{"formula": "HfCl4 adsorbed on bare Ir(111)", "case": "coverage 0.98 per nm², intact", "xc": "r2SCAN+rVV10", "shortest Hf-Ir bond length between adsorbate and surface [Å]": 2.54, "shortest Cl-Ir bond length between adsorbate and surface [Å]": 2.46, "largest Δr(Hf–Cl) upon adsorption [Å]": 0.210}